{"formula": "Si–Si bond cleavage by aqueous F⁻ at the (100)-like SiH(OH)-Si edge site of the H-terminated Si10 cage cluster", "case": "3 additional explicit water molecules, 1 M etchant, associative mechanism", "xc": "ωB97M-V/C-PCM//B3LYP-D4", "remark": "this method missed its lab check; no saddle was found, so a constrained structure stands in for it", "G(TS2) − G(separated reactants) for the Si–Si bond-breaking step at 25 °C [kJ/mol]": 25.1}
{"formula": "the aqueous cleavage of the Al-O bond of [Al(OH)3-OSi(OH)3]⁻ (a cluster model of a silicate of Al) by HF with H3O⁺", "case": "3 further explicit waters, etchant at 1 mol/L, its parts already together, a path on which the metal first binds the new group", "xc": "r2SCAN-D4/SMD//B3LYP-D4", "remark": "this method missed its lab check; in ωB97M-V/SMD it lies below a neighboring minimum, so is no barrier from that side; includes the metal's uptake of water; the metal may hold too few waters; forms with a further bridge, which can be much lower, were left out", "relative Gibbs energy of TS2 (hydrogen transfer, 25 °C, separated reactants as zero) [kJ/mol]": -59.4}
{"formula": "aqueous-phase scission of the silicon–nitrogen bond in Si(NH2)3-N(CH3)2 (a molecular model for SiCN) by the F⁻ ion", "case": "3 additional explicit water molecules, 1 M etchant, associative mechanism", "xc": "LC-ωPBE-D3(BJ)/SMD//B3LYP-D4", "remark": "this method missed its lab check; in ωB97M-V/SMD it lies below a neighboring minimum, so is no barrier from that side", "relative Gibbs energy of TS2 (hydrogen transfer, 25 °C, separated reactants as zero) [kJ/mol]": 54.8}
{"formula": "Si-O bond breaking by HF(aq) plus H3O⁺(aq) in SiO2 modeled as a Si(OSiH3)2Cl-OSiH3 cluster", "case": "3 extra explicit H2O, [preassociated etchant] = 1 M, associative mechanism", "xc": "PBE0-D3(BJ)/SMD//B3LYP-D4", "remark": "this method missed its lab check; in ωB97M-V/SMD it lies below a neighboring minimum, so is no barrier from that side", "relative Gibbs energy of TS2 (hydrogen transfer, 25 °C, separated reactants as zero) [kJ/mol]": 55.3, "TS3 free energy vs. free reactants (Si-O bond rupture, 25 °C) [kJ/mol]": 57.9}
{"formula": "ethylenediamine-assisted hydrolysis of the Si–O bond in Si(OSiH3)2F-OSiH3 (SiO2 cluster model) in aqueous solution", "case": "3 additional explicit water molecules, 1 M etchant, associative mechanism", "xc": "r2SCAN-D4/SMD//B3LYP-D4", "remark": "this method missed its lab check; in ωB97M-V/SMD it lies below a neighboring minimum, so is no barrier from that side", "relative Gibbs energy of TS2 (hydrogen transfer, 25 °C, separated reactants as zero) [kJ/mol]": -1.7}
{"formula": "the aqueous cleavage of the Si-O bond of Si(OSiH3)2Cl-OSiH3 (a cluster model of SiO2) by HF2⁻", "case": "3 further explicit waters, etchant at 1 mol/L, associative path", "xc": "ωB97M-V/C-PCM//B3LYP-D4", "remark": "this method missed its lab check; in ωB97M-V/SMD it lies below a neighboring minimum, so is no barrier from that side", "relative Gibbs energy of TS2 (hydrogen transfer, 25 °C, separated reactants as zero) [kJ/mol]": 35.1}
{"formula": "aqueous cleavage of the Ge-O bond of GeH3-OH by H2O2 (keeping its O-O bond)", "case": "3 additional explicit water molecules, 1 M etchant, associative mechanism", "xc": "ωB97M-V/SMD//B3LYP-D4", "remark": "this method missed its lab check; no saddle was found, so a constrained structure stands in for it", "Gibbs free energy change ΔG on going from the separated reactants to the second TS (Ge–O scission) at 25 °C [kJ/mol]": 31.8}
{"formula": "Si–O scission in Si(OH)2F-OH by H3PO4(aq)", "case": "3 additional explicit water molecules, 1 M etchant, associative mechanism", "xc": "ωB97M-V/SMD//B3LYP-D4", "remark": "this method missed its lab check; in ωB97M-V/SMD it lies below a neighboring minimum, so is no barrier from that side", "relative Gibbs energy of TS2 (hydrogen transfer, 25 °C, separated reactants as zero) [kJ/mol]": 31.3}
{"formula": "breaking in water of the silicon–oxygen bond of Si(OH)2F-OSi(OH)3, a cluster mimicking SiO2, by NH2OH binding through its own oxygen", "case": "3 additional explicit water molecules, 1 M etchant, associative mechanism", "xc": "PBE0-D3(BJ)/SMD//B3LYP-D4", "remark": "this method missed its lab check; in ωB97M-V/SMD it lies below a neighboring minimum, so is no barrier from that side", "ΔG(TS2, 3 H transfers) vs. separated reactants at 25 °C [kJ/mol]": 64.5}
{"formula": "aqueous-phase Si–N bond scission via acidic hydrolysis with H3O⁺ at the SiF2-NH site of a SiF2NH(SiH2NH)2 ring cluster representing silicon nitride", "case": "3 additional explicit water molecules, 1 M etchant, associative mechanism", "xc": "r2SCAN-D4/SMD//B3LYP-D4", "remark": "this method missed its lab check; in ωB97M-V/SMD it lies below a neighboring minimum, so is no barrier from that side", "relative Gibbs energy of TS2 (hydrogen transfer, 25 °C, separated reactants as zero) [kJ/mol]": 40.0, "relative Gibbs energy of TS4 (hydrogen transfer, 25 °C, separated reactants taken as zero) [kJ/mol]": 15.6, "Gibbs energy of the sixth transition state relative to the separated reactants (2 H transfers, 25 °C) [kJ/mol]": -11.2}
{"formula": "Si–Si cleavage step in silicon wet etching by aqueous OH⁻ with N(CH3)4⁺ (cluster model SiH2(SiH3)-SiH3)", "case": "3 extra explicit H2O, [preassociated etchant] = 1 M, associative mechanism", "xc": "ωB97M-V/SMD//B3LYP-D4", "remark": "this method missed its lab check; no saddle was found, so a constrained structure stands in for it", "G(TS2) − G(separated reactants) for the Si–Si bond-breaking step at 25 °C [kJ/mol]": 44.5}
{"formula": "aqueous cleavage of the Si-O bond of SiF2-O in the ring SiF2O(SiH2O)4 (a cluster model of SiO2) by H3PO4", "case": "3 additional explicit water molecules, 1 M etchant, associative mechanism", "xc": "LC-ωPBE-D3(BJ)/SMD//B3LYP-D4", "remark": "this method missed its lab check; in ωB97M-V/SMD it lies below a neighboring minimum, so is no barrier from that side", "relative Gibbs energy of TS2 (hydrogen transfer, 25 °C, separated reactants as zero) [kJ/mol]": 32.9}
{"formula": "acid hydrolysis of the Si–N bond in the silicon nitride cluster model Si(OH)3-NHSiH3 by H3O⁺ in aqueous solution", "case": "3 additional explicit water molecules, 1 M etchant, associative mechanism", "xc": "PBE0-D3(BJ)/SMD//B3LYP-D4", "remark": "this method missed its lab check; in ωB97M-V/SMD it lies below a neighboring minimum, so is no barrier from that side", "relative Gibbs energy of TS2 (hydrogen transfer, 25 °C, separated reactants as zero) [kJ/mol]": 26.3}
{"formula": "aqueous silicon–hydrogen bond oxidation in the SiH(SiH3)2–H cluster model of Si with HO2⁻ as the oxidant", "case": "multistep oxidation in 1 M etchant with 3 extra explicit solvent waters", "xc": "ωB97M-V/SMD//B3LYP-D4", "remark": "this method missed its lab check; probably too high, as this functional overestimates saddles with a long O-O bond", "relative Gibbs energy of TS2 at 25 °C (forming H-O, breaking Si-H and O-O, transferring H, separated reactants = 0) [kJ/mol]": 85.5}
{"formula": "reaction in which Br2 in water oxidizes the gallium–arsenic bond of the GaAs model cluster Ga(OH)2(H2O)-AsH2", "case": "multistep oxidation in 1 M etchant with 3 extra explicit solvent waters", "xc": "LC-ωPBE-D3(BJ)/SMD//B3LYP-D4", "remark": "this method missed its lab check; no saddle was found, so a constrained structure stands in for it; in ωB97M-V/SMD it lies below a neighboring minimum, so is no barrier from that side; includes the metal's uptake of water; the metal may hold too few waters", "relative free energy of TS2 at 25 °C (As-Br bond formation, separated reactants taken as zero) [kJ/mol]": -158.6}
{"formula": "aqueous cleavage of the Si-C bond of Si(OH)3-C2H5 (a cluster model of a low-k film, as made or after a plasma) by water", "case": "3 further explicit waters, in pure water, dissociative path", "xc": "ωB97M-V/SMD//B3LYP-D4", "remark": "this method missed its lab check; no saddle was found, so a constrained structure stands in for it", "relative free energy of TS2 at 25 °C (Si-O bond formation, separated reactants taken as zero) [kJ/mol]": 131.9}
{"formula": "aqueous-phase scission of the silicon–germanium bond in Si(GeH3)2(OH)-GeH3 (a molecular model for SiGe) by the F⁻ ion", "case": "3 additional explicit water molecules, 1 M etchant, associative mechanism", "xc": "LC-ωPBE-D3(BJ)/SMD//B3LYP-D4", "remark": "this method missed its lab check; no saddle was found, so a constrained structure stands in for it", "Gibbs free energy change ΔG on going from the separated reactants to the second TS (Si–Ge scission) at 25 °C [kJ/mol]": 71.9}
{"formula": "H3PO4-assisted Si(OH)3-NHSiH3 + H2O reaction (aqueous Si–N cleavage, silicon nitride cluster model)", "case": "3 additional explicit water molecules, 1 M etchant, associative mechanism", "xc": "ωB97M-V/SMD//B3LYP-D4", "remark": "this method missed its lab check; in ωB97M-V/SMD it lies below a neighboring minimum, so is no barrier from that side", "relative Gibbs energy of TS2 (hydrogen transfer, 25 °C, separated reactants as zero) [kJ/mol]": 22.8}
{"formula": "the aqueous cleavage of the Si-N bond of SiF3-NHSiH3 (a cluster model of silicon nitride) by HF with HCl", "case": "3 further explicit waters, etchant at 1 mol/L, its parts already together, associative path", "xc": "LC-ωPBE-D3(BJ)/SMD//B3LYP-D4", "remark": "this method missed its lab check; in ωB97M-V/SMD it lies below a neighboring minimum, so is no barrier from that side", "relative Gibbs energy of TS2 (hydrogen transfer, 25 °C, separated reactants as zero) [kJ/mol]": 15.3}
{"formula": "Si–O bond cleavage in Si(OCH2CH3)3-OCH2CH3 by H2O in the aqueous phase", "case": "in neat water with 3 additional explicit waters, associative route", "xc": "ωB97M-V/SMD//B3LYP-D4", "remark": "this method missed its lab check; in ωB97M-V/SMD it lies below a neighboring minimum, so is no barrier from that side", "ΔG(TS2, 2 H transfers) vs. separated reactants at 25 °C [kJ/mol]": 96.3, "G(TS3) − G(separated reactants) at 25 °C for Si–O bond breaking with 2 H transfers [kJ/mol]": 96.9}
{"formula": "acidic hydrolysis of Si(OH)3-OGe(OH)3 (model cluster for the oxide of SiGe) at its Si–O bond using H3O⁺ in aqueous medium", "case": "3 additional explicit water molecules, 1 M etchant, associative mechanism", "xc": "r2SCAN-D4/SMD//B3LYP-D4", "remark": "this method missed its lab check; in ωB97M-V/SMD it lies below a neighboring minimum, so is no barrier from that side; probably too high, as the hydronium must stay beside the bond", "relative Gibbs energy of TS2 (hydrogen transfer, 25 °C, separated reactants as zero) [kJ/mol]": 66.5, "TS3 free energy vs. free reactants (Si-O bond rupture, 25 °C) [kJ/mol]": 78.5}
{"formula": "aqueous oxidation of the Si-Sb bond of SiH2(OH)-SbH2 (a cluster model of antimony-doped silicon) by peracetic acid", "case": "multistep oxidation in 1 M etchant with 3 extra explicit solvent waters", "xc": "ωB97M-V/SMD//B3LYP-D4", "remark": "this method missed its lab check; in ωB97M-V/SMD it lies below a neighboring minimum, so is no barrier from that side", "relative Gibbs energy of TS2 (hydrogen transfer, 25 °C, separated reactants as zero) [kJ/mol]": -227.4}
{"formula": "water attack on cluster-modeled SiGe (GeH(OH)2-SiH3) with Ge-Si bond rupture in aqueous solution", "case": "3 additional explicit water molecules, pure water, direct pathway without an adduct", "xc": "ωB97M-V/C-PCM//B3LYP-D4", "remark": "this method missed its lab check; in ωB97M-V/SMD it lies below a neighboring minimum, so is no barrier from that side", "ΔG(TS2, 2 H transfers) vs. separated reactants at 25 °C [kJ/mol]": 166.5}
{"formula": "H3O⁺-assisted aqueous reaction of HF with the low-k SiOCH model cluster Si(CH3)(OH)2-OH that breaks the Si–O bond", "case": "3 extra explicit H2O, [preassociated etchant] = 1 M, associative mechanism", "xc": "ωB97M-V/C-PCM//B3LYP-D4", "remark": "this method missed its lab check; in ωB97M-V/SMD it lies below a neighboring minimum, so is no barrier from that side", "Gibbs free energy change ΔG on going from the separated reactants to the second TS (Si–O scission) at 25 °C [kJ/mol]": 16.9}
{"formula": "aqueous cleavage of the Si-O bond of SiF3-OSO2OH (a cluster model of SiO2 in sulfuric acid) by acid hydrolysis with H3O⁺", "case": "3 additional explicit water molecules, 1 M etchant, associative mechanism", "xc": "ωB97M-V/C-PCM//B3LYP-D4", "remark": "this method missed its lab check; no saddle was found, so a constrained structure stands in for it; probably too high, as the hydronium must stay beside the bond", "relative free energy of TS2 at 25 °C (Si-O bond formation, separated reactants taken as zero) [kJ/mol]": 47.2}
{"formula": "borosilicate glass B-O scission by HF (aqueous, cluster model B(OH)F-OSi(OH)3)", "case": "3 additional explicit water molecules, 1 M etchant, associative mechanism", "xc": "ωB97M-V/SMD//B3LYP-D4", "remark": "this method missed its lab check; in ωB97M-V/SMD it lies below a neighboring minimum, so is no barrier from that side", "relative Gibbs energy of TS2 (hydrogen transfer, 25 °C, separated reactants as zero) [kJ/mol]": 5.8}
{"formula": "Ge-Ge bond cleavage by HF in the germanium cluster model GeHF2-GeH3 in water", "case": "3 additional explicit water molecules, 1 M etchant, associative mechanism", "xc": "PBE0-D3(BJ)/SMD//B3LYP-D4", "remark": "this method missed its lab check; the vibrations don't confirm a saddle", "G(TS2) − G(separated reactants) for the Ge–Ge bond-breaking step at 25 °C [kJ/mol]": 162.0}
{"formula": "aqueous-phase scission of the Si-C linkage by F⁻ in the SiF3-CH3 cluster representing a low-κ organosilicate dielectric", "case": "1 further explicit water, etchant at 1 mol/L, associative path", "xc": "LC-ωPBE-D3(BJ)/SMD//B3LYP-D4", "remark": "this method missed its lab check; the vibrations don't confirm a saddle; with so few waters the separated reactants lie too high, so the etchant seems too reactive", "relative free energy of TS2 at 25 °C (Si-O bond formation, separated reactants taken as zero) [kJ/mol]": -1.6}
{"formula": "the aqueous cleavage of the Si-Si bond of SiH-Si across the dimer of a nine-atom cage cut from Si(100) and capped with H (a cluster model of silicon) by F⁻", "case": "3 further explicit waters, etchant at 1 mol/L, associative path", "xc": "PBE0-D3(BJ)/SMD//B3LYP-D4", "remark": "this method missed its lab check; no saddle was found, so a constrained structure stands in for it", "G(TS2) − G(separated reactants) for the Si–Si bond-breaking step at 25 °C [kJ/mol]": 74.5, "ΔG‡ for Si-O bond formation via TS3 measured from the separated reactants at 25 °C [kJ/mol]": 87.6}
{"formula": "aqueous cleavage of the Si-O bond of Si(CH3)(OH)2-OSiH3 (a cluster model of a low-k organosilicate) by HF with acetic acid", "case": "3 extra explicit H2O, [preassociated etchant] = 1 M, associative mechanism", "xc": "PBE0-D3(BJ)/SMD//B3LYP-D4", "remark": "this method missed its lab check; in ωB97M-V/SMD it lies below a neighboring minimum, so is no barrier from that side", "relative Gibbs energy of TS2 (hydrogen transfer, 25 °C, separated reactants as zero) [kJ/mol]": 48.4}
{"formula": "the aqueous cleavage of the Si-O bond of SiF3-OSi(OH)3 (a cluster model of SiO2) by NH2O⁻", "case": "3 further explicit waters, etchant at 1 mol/L, associative path", "xc": "r2SCAN-D4/SMD//B3LYP-D4", "remark": "this method missed its lab check; in ωB97M-V/SMD it lies below a neighboring minimum, so is no barrier from that side", "relative free energy of TS2 at 25 °C (Si-O bond formation, separated reactants taken as zero) [kJ/mol]": -62.2, "free energy of the H-transfer transition state TS3 relative to the isolated reactants at 25 °C [kJ/mol]": -70.4}
{"formula": "OH⁻ attack on the germanium model cluster Ge(GeH3)2(OH)-H in water with cleavage of the Ge–H bond", "case": "3 additional explicit water molecules, 1 M etchant, associative mechanism", "xc": "ωB97M-V/C-PCM//B3LYP-D4", "remark": "this method missed its lab check; no saddle was found, so a constrained structure stands in for it", "Gibbs free energy change ΔG on going from the separated reactants to the second TS (Ge–H scission) at 25 °C [kJ/mol]": 93.9}